First-principles data

We ran r²SCAN (on a learned potential's structures, which DFT didn't relax again where its forces were small, with any size correction from that potential's own relaxations) on witherite (barium carbonate) (Pnma) and found that its interstitial Cu migration barrier along the lowest-energy path is 0.581 eV.
When cubic IrNi₄Zr (F4̄3m) is calculated with r2SCAN, the ΔE_f is -0.4 eV atom⁻¹.
We ran r2SCAN on antifluorite dimagnesium stannide and found that its mass density is 3.61 g cm⁻³, its formation energy ΔE_cp relative to the most competing phases is -64 meV/atom and its cohesive energy E_c is 2.47 eV atom⁻¹. In the lab, it shows a density of 3.592 g/cm³.
We ran r2SCAN on hexagonal Ca₅Ni₉P₇ (P6̄) and found that its mass density is 4.85 g cm⁻³, its formation energy ΔE_cp relative to the most competing phases is 75 meV/atom, its cohesive energy E_c is 4.46 eV atom⁻¹ and its D(E_F) is 0.60 per eV per atom.